First-principles data

GeSb2I2 [R-3m, rhombohedral] by HSE06 with spin-orbit coupling where it matters, over all directions -> m_e* 0.24 m₀
ZrTeSe2 [Pm] by HSE06 with spin-orbit coupling where it matters, over all directions -> m_e* 0.25 m₀
beryllium telluride [P63mc, hexagonal] by HSE06 with spin-orbit coupling where it matters, over all directions -> m_e* 0.44 m₀
Sr8Sb4SeS [I-4], carriers: both by HSE06 with spin-orbit coupling where it matters -> m_e* 0.36 m₀
Ca2InGa2Si3O12F [P21/m, monoclinic] by r²SCAN, without spin-orbit coupling, over all directions -> m_e* 0.46 m₀
olivine-type Ca2GeS4 by r²SCAN+rVV10, without spin-orbit coupling, over all directions -> m_e* 1.11 m₀
BaI2 [Fm-3m] by r²SCAN, without spin-orbit coupling, over all directions -> m_e* 0.66 m₀
BeGaAsTe [Pmn21, orthorhombic] by HSE06 with spin-orbit coupling where it matters, over all directions -> m_e* 0.28 m₀
phosphorus oxynitride [P212121, orthorhombic] by r²SCAN, without spin-orbit coupling, over all directions -> m_e* 0.59 m₀
Cu2ZnGaSi2P3S3 [P31] by HSE06 with spin-orbit coupling where it matters, over all directions -> m_e* 0.34 m₀
wurtz-stannite Ag2CdGeS4 by r²SCAN, without spin-orbit coupling, over all directions -> m_e* 0.18 m₀
NH4LiZnBr4 [Pna21, orthorhombic] by r²SCAN, without spin-orbit coupling, over all directions -> m_e* 0.43 m₀
Tl2S3 [P63mc], carriers: both by HSE06 with spin-orbit coupling where it matters, over all directions -> m_e* 0.38 m₀
SrCa2Co3N3 [Cmmm], carriers: electrons by HSE06 with spin-orbit coupling where it matters, over all directions (remark: without spin-orbit coupling) -> m_e* 0.48 m₀
NaBiSe2 [C2/c, monoclinic], carriers: electrons by HSE06 with spin-orbit coupling where it matters, over all directions -> m_e* 0.16 m₀
BaAg2GeS4 [I-42m, tetragonal] by r²SCAN, without spin-orbit coupling, over all directions -> m_e* 0.24 m₀